DFT results

hexagonal-diamond Ge (P63/mmc) (+1.6% biaxial strain in the (0001) plane) was studied in DFT (r2SCAN), where its energy relative to the unstrained cell equals 5.701 meV/atom and its mean in-plane stress, positive in tension equals 2.670 GPa.
rutile SnO2 (P4_2/mnm) (-3% uniaxial strain along [001]) was studied in MACE-MPA-0 (machine-learned potential), where its energy relative to the unstrained cell equals 9.768 meV/atom and its uniaxial stress, positive in tension equals -8.409 GPa.
Within PET-OMat-S (machine-learned potential), ordered Mg0.4Cd0.4Hg0.2Te (R3m) (-1.2% biaxial strain in the (0001) plane) is found to have an energy relative to the unstrained cell of 2.119 meV/atom and a mean in-plane stress, positive in tension of -0.778 GPa.
MgBe5S2Te4 (P3m1) (-3% uniaxial strain along [0001]) was studied in DFT (r2SCAN), where its energy relative to the unstrained cell equals 8.116 meV/atom and its uniaxial stress, positive in tension equals -4.066 GPa.
Within PET-OMat-S+D3(BJ) (machine-learned potential), MgZnGeS4 (I-4) (+2.4% uniaxial strain along [110]) is found to have an energy relative to the unstrained cell of 2.338 meV/atom and a uniaxial stress, positive in tension of 1.472 GPa.
ordered Sn0.125Si0.875 (P3m1) (-2.4% uniaxial strain along [1-100], other dimensions held) was studied in CHGNet 0.3.0 (machine-learned potential), where its energy relative to the unstrained cell equals 3.196 meV/atom and its uniaxial stress, positive in tension equals -2.187 GPa.
Within DFT-PBEsol, SrMgC2O6 (R-3) (+2% biaxial strain in the (0001) plane) is found to have an energy relative to the unstrained cell of 5.156 meV/atom and a mean in-plane stress, positive in tension of 3.585 GPa.
Within PET-OMat-S (machine-learned potential), CuCrO2 (Cmcm) (+1.5% uniaxial strain along [100]) (remark: doubtful) is found to have an energy relative to the unstrained cell of 1.417 meV/atom and a uniaxial stress, positive in tension of 2.655 GPa.
Within SevenNet-l3i5 (machine-learned potential), YGaAl3N5 (Imm2) (+1% biaxial strain in the (100) plane) is found to have an energy relative to the unstrained cell of 2.671 meV/atom and a mean in-plane stress, positive in tension of 3.477 GPa.
Ge5Si3 (R3m) (+2.4% uniaxial strain along [11-20]) was studied in DFT (r2SCAN), where its energy relative to the unstrained cell equals 5.727 meV/atom and its uniaxial stress, positive in tension equals 3.474 GPa.
Within PET-OMAD-S (machine-learned potential), LaAlSeS (Pm) (+1.6% biaxial strain in the (001) plane, other dimensions held) is found to have an energy relative to the unstrained cell of 5.008 meV/atom and a mean in-plane stress, positive in tension of 2.095 GPa.
Within MACE-MPA-0 (machine-learned potential), KInO2 (P6_3/mmc) (-1% biaxial strain in the (11-20) plane) is found to have an energy relative to the unstrained cell of 1.503 meV/atom and a mean in-plane stress, positive in tension of -1.607 GPa.
Within DFT (LDA), ordered Ge0.125Si0.875 (P-4m2) (+4.5% biaxial strain in the (001) plane, other dimensions held) is found to have an energy relative to the unstrained cell of 50.27 meV/atom and a mean in-plane stress, positive in tension of 8.126 GPa.
Ba3B2Ti3O12 (P-62m) (+0.8% biaxial strain in the (0001) plane) was studied in DFT (r2SCAN), where its energy relative to the unstrained cell equals 1.368 meV/atom and its mean in-plane stress, positive in tension equals 2.102 GPa.
Within MACE-MPA-0 (machine-learned potential), Al2PSb (Pmc21) (+2.4% uniaxial strain along [001], other dimensions held) is found to have an energy relative to the unstrained cell of 6.135 meV/atom and a uniaxial stress, positive in tension of 3.213 GPa.
Within PBEsol+D3, ZnIn2SnO6 (R3) (+1.2% uniaxial strain along [0001]) is found to have an energy relative to the unstrained cell of 1.280 meV/atom and a uniaxial stress, positive in tension of 1.851 GPa.
Within PET-OMat-S (machine-learned potential), K2NiF4-type Sr2TiO4 (+2.25% shear strain between [001] and [110]) is found to have an energy relative to the unstrained cell of 1.585 meV/atom and a shear stress of 1.605 GPa.
Within DFT (r2SCAN), Pb2CdSnSe4 (R3m) (+1.6% uniaxial strain along [0001]) is found to have an energy relative to the unstrained cell of 1.099 meV/atom and a uniaxial stress, positive in tension of 0.837 GPa.
T′-La2CuO4 (I4/mmm) (-2.25% biaxial strain in the (100) plane, other dimensions held) was studied in CHGNet 0.3.0 (machine-learned potential), where its energy relative to the unstrained cell equals 11.54 meV/atom and its mean in-plane stress, positive in tension equals -6.131 GPa.
AgSnGaF6 (P312) (-2% biaxial strain in the (11-20) plane) was studied in DFT (LDA), where its energy relative to the unstrained cell equals 0.244 meV/atom and its mean in-plane stress, positive in tension equals -0.150 GPa.
B1 MgTe (+3% biaxial strain in the (111) plane) was studied in vdW-DF3-opt1, where its energy relative to the unstrained cell equals 14.03 meV/atom and its mean in-plane stress, positive in tension equals 2.755 GPa.
W3MoS4O4 (Pm) (-2% uniaxial strain along [100]) was studied in rVV10, where its energy relative to the unstrained cell equals 5.705 meV/atom and its uniaxial stress, positive in tension equals -6.097 GPa.
ordered CdSnAs0.5Sb1.5 (C2) (+3% uniaxial strain along [100], other dimensions held) was studied in B3LYP+SOC, where its energy relative to the unstrained cell equals 6.293 meV/atom and its uniaxial stress, positive in tension equals 1.875 GPa.
Sr2AsCl (R-3m) (+1% biaxial strain in the (0001) plane) was studied in DFT (LDA), where its energy relative to the unstrained cell equals 1.131 meV/atom and its mean in-plane stress, positive in tension equals 0.665 GPa.